{"compound": "TbNi2Si2", "space_group": "I4/mmm", "method": "r2SCAN", "mean Bader charge on terbium atoms [e]": 1.62, "mean Bader charge on nickel atoms [e]": -0.59, "mean Bader charge on silicon atoms [e]": -0.22}
{"compound": "Al2Ba3Ni2", "space_group": "Pbcm", "method": "r2SCAN", "mean Bader charge on barium atoms [e]": 0.96, "mean Bader charge on nickel atoms [e]": -1.33, "mean Bader charge on aluminum atoms [e]": -0.11}
{"compound": "FrO4Pu", "space_group": "P4/mmm", "method": "r2SCAN+U", "mean Bader charge on francium atoms [e]": 0.93, "mean Bader charge on plutonium atoms [e]": 2.81, "mean Bader charge on oxygen atoms [e]": -0.93}
{"compound": "Ca3PdSr", "space_group": "Pmn21", "method": "r2SCAN+rVV10", "mean Bader charge on strontium atoms [e]": 0.96, "mean Bader charge on calcium atoms [e]": 0.69, "mean Bader charge on palladium atoms [e]": -3.02}